{"compound": "initially bare cubic TaN(100), then modified (added O: 5.2 per nm²)", "system": "recoil ejection of N from the surface, 0.77 nm² slab at 0 K, N launched at 10.39 eV along the outward normal from 0.81 Å below the top atom, 3 bonds to substrate Ta, single run", "method": "r²SCAN molecular dynamics", "sphere-integrated magnetic moment on the N after 57.82 fs [μB]": 1.82, "sphere-integrated magnetic moment on the N after 73.14 fs [μB]": 1.89}